In1 Sb1 Te3 [R3m], strained +4.5% in shear between [1-100] and [0001]; rVV10 (remark: without LO-TO splitting); top zone-centre optical mode 150 cm-1
Cd1 Hg3 Se1 Te3 [Amm2]; Stillinger-Weber (force field) (remark: without LO-TO splitting); top zone-centre optical mode 225 cm-1
Mn1 Ni4 Pt1 [Cmmm]; PBEsol (remark: without LO-TO splitting); top zone-centre optical mode 269 cm-1
F5 Ga1 K1 Rb1 [Pmmm]; r2SCAN (remark: without LO-TO splitting); top zone-centre optical mode 523 cm-1